First-principles data

formula & symmetry & method & result \\
\hline
orthorhombic Ba5P2O2 & No. 46 & HSE06 & calculated minimum vertical gap between the valence and conduction bands 1.91 eV; calculated band gap in the presence of spin-orbit coupling 1.84 eV \\
orthorhombic Y3BiO7 & No. 63 & HSE06 & calculated minimum vertical gap between the valence and conduction bands 3.12 eV \\